DFT results

| Formula | Symmetry | System | Theory | Remark | ω_max(Γ) [cm^-1] |
|---|---|---|---|---|---|
| C18H10Br2N2O4 | P2_1/c | pressurized to 1 GPa | r2SCAN+D3(BJ) | doubtful: the cell's symmetry or starting geometry may have kept it from a lower structure; without LO-TO splitting | 3231 |